DFT results

With hybrid DFT (HSE06), we obtain for Zr12Sn2TcSiO32 (space group Fmm2, orthorhombic) a calculated bandgap energy of 3.29 eV.